1. K$_{2}$HfS$_{3}$ (space group C2/m, #12), gap: HSE06, wavelength: 589, thickness: 500: an independent-particle absorption spectrum (r2SCAN, shifted to HSE06's gap) calculated absorption onset offset E$_{onset}$ − E$_{g}$ 0.18 eV, refractive index n (λ = 589 nm) 2.35, double refraction for 589 nm light 0.108